{"compound": "amorphous indium gallium zinc oxide with an atomic ratio of In:Ga:Zn = 5:1:6", "system": "O atom (bonded to 2 In and 2 Zn; 2.88 Å from the defect) at interstitial H (charge +1; as a hydroxyl; nearest metals Zn at 2.5 Å, Zn at 2.6 Å, In at 2.6 Å, In at 2.6 Å and In at 2.8 Å)", "method": "r2SCAN", "remark": "such values missed their lab check; a learned potential made the glass", "C_Q(¹⁷O) [MHz]": 2.00, "electric-field-gradient (EFG) asymmetry η": 0.77}